First-principles data

Calculations on ordered Mg0.25Hg0.75Se0.75Te0.25 in Amm2, orthorhombic with DFT (PBEsol) yield an isotropic shear modulus μ (Hill approximation) of 13.43 GPa, a VRH-averaged elastic modulus E of 36.77 GPa, a ν_VRH of 0.369, a polycrystalline longitudinal sound velocity of 3.061 km/s, an aggregate shear-wave velocity VS of 1.393 km/s and a θD^el of 150.9 K.